crystal, system, theory, remark, longitudinal wave velocity along the c axis at constant electric displacement [km/s]
wurtzite Al₀.₇₅Sc₀.₂₅N in which Ti replaces 8.33% of the cations and C replaces 8.33% of the anions, "relaxed lattice parameters and positions (zero stress), one Al₃₂Sc₁₂Ti₄C₄N₄₄ SQS, no configurational averaging", r2SCAN+rVV10, -, 8.91
"AlN (wurtzite), Sc content 25% of cation sites", "(0001)-oriented film at +2% biaxial strain, single Al₃₆Sc₁₂N₄₈ special quasirandom structure", r2SCAN, not checked against measurements, 9.02